Calculated properties

When an In atom (bonded to 5 O; to 6 O without the defect; 3.96 Å from the defect) at an O vacancy holding one H (charge -1; as H on metal; the missing O was bonded to 2 In and 1 Ga; nearest metals In at 1.6 Å, Ga at 1.8 Å, In at 2.2 Å, In at 3.5 Å and In at 3.5 Å) in amorphous In-Ga oxide (In:Ga = 2:1) is calculated with DFT (r2SCAN) (remark: not checked against measurements; a learned potential made the glass; it may ionize in a larger cell; metals trap two of the electrons, and in HSE06 such forms are almost never as stable as charge +1; without the cell's charged background, about 0.2 eV higher per unit of positive charge; with the core hole its sign may differ), the initial-state In 1s binding-energy shift (relative to its element's mean in the defect-free film) is 0.15 eV and the initial-state In 1s binding-energy shift (relative to the same atom without the defect) is 0.31 eV.

We ran DFT (r2SCAN) on an In atom (bonded to 5 O; 3.51 Å from the defect) at an O vacancy holding one H (charge +1; as H on metal; the missing O was bonded to 3 In and 1 Ga; nearest metals Ga at 1.8 Å, In at 2.2 Å, In at 2.3 Å, In at 2.8 Å and Ga at 3.4 Å) in amorphous In-Ga-O with In:Ga = 3:1 (remark: not checked against measurements; a learned potential made the glass; without the cell's charged background, about 0.2 eV higher per unit of positive charge; with the core hole its sign may differ) and found that its initial-state In 1s binding-energy shift (relative to its element's mean in the defect-free film) is 0.06 eV and its initial-state In 1s binding-energy shift (relative to the same atom without the defect) is 0.08 eV.